First-principles data

formula; space group; system; method; net spin on all the O atoms [electrons]; net spin on all the Ti atoms [electrons]; net spin on all the Y atoms [electrons]
cubic Y2O3; Ia-3; substitutional titanium on the yttrium site (TiY), charge state +2, total spin 1/2, Y site with CN = 6 (avg. Y–O 2.28 Å), point group ≈ C1; PBEsol on HSE06 geometries; 1.04; -0.01; -0.02